Simulation summary

r²SCAN predicts that LuCuOS (space group P4/nmm, tetragonal) has a field gradient Vzz (Lu) of 18.5 ×10²¹ V/m², a field gradient's asymmetry (Lu) of 0.00, a quadrupole coupling size (Lu) of 1564 MHz, a highest NQR line (Lu) of 335 MHz, a field gradient Vzz (Cu) of -0.38 ×10²¹ V/m² and a field gradient's asymmetry (Cu) of 0.00.
r2SCAN+U+rVV10 predicts that CsK₂MnCl₈ (space group P2/m, monoclinic) has a field gradient Vzz (Cs) of 6.15 ×10²¹ V/m², a field gradient's asymmetry (Cs) of 0.23, a quadrupole coupling size (Cs) of 0.510 MHz, a highest NQR line (Cs) of 0.109 MHz, a field gradient Vzz (K) of -1.31 ×10²¹ V/m² and a field gradient's asymmetry (K) of 0.28.